crystal  case  theory  remark  result
an As vacancy near the interface of HfO2 on In-terminated InAs(001)  1.9 Å into the InAs from interface 1, the upper cation-terminated (001) face of InAs against HfO2, at a site bonded to 4 In  HSE06  one site in one model; one charge is only metastable; includes a wider rearrangement of the stack; not converged with the cell's size; this method missed its lab check  ε(0/-1) − E_VBM, a-HfO2 3.02 eV; trap depth below the conduction band of amorphous HfO2, 0/-1 transition 2.54 eV; (-1/-2) charge transition level above the VBM of InAs 1.24 eV; E_CBM(InAs) − ε(-1/-2) -1.00 eV; ε(-1/-2) − E_VBM, a-HfO2 3.72 eV; trap depth below the conduction band of amorphous HfO2, -1/-2 transition 1.83 eV
an O vacancy with added N near the interface of amorphous HfO2 on amorphous SiO2  1.2 Å into the amorphous HfO2 from interface 1  r2SCAN  one site in one model; a metastable level in HSE06; includes a wider rearrangement of the stack; an unsure charge correction; the same calculation in HSE06 missed its lab check  ε(+3/+2) − E_VBM, a-HfO2 0.55 eV
an O vacancy near the interface of amorphous HfO2 on amorphous Al2O3  0.9 Å into the amorphous HfO2 from interface 1  HISS  one site in one model; the defect moves or rebonds away from this site; a lower structure may be missing; the same calculation in HSE06 missed its lab check  ε(+2/0) − E_VBM, a-HfO2 4.72 eV
interstitial H near the interface of amorphous HfO2 on monolayer WSe2  0.3 Å into the monolayer WSe2 from interface 2, bonded to 1 O at charge +1, bonded to 1 Se at charge -1  HSE06+D3(BJ)  one site in one model; one charge is only metastable; includes a wider rearrangement of the stack; the defect moves or rebonds away from this site; its depth differs with its charge; this method missed its lab check  ε(+1/-1) − E_VBM, a-HfO2 4.69 eV; trap depth below the conduction band of amorphous HfO2, +1/-1 transition 0.86 eV